Experiment gives Ge1 Mn3 (D0_19, P63/mmc) an ordered moment of 2.4 μB (for Mn, 77 K, composition Mn3.4Ge). At the WC level, Ge1 Mn3 (Pm-3m, cubic) shows a density of states within about 0.2 eV of the Fermi energy of 1.117 states/eV per atom, an avg. Fermi velocity v_F of 1.858 10⁵ m/s, a spin polarization P close to the Fermi level of 63.48 % and a maximum atom-resolved spin moment of 1.658 Bohr magnetons. According to HSE, F4 K2 O2 Os1 (C2/m, monoclinic) has a calculated min. direct gap of 3.229 eV.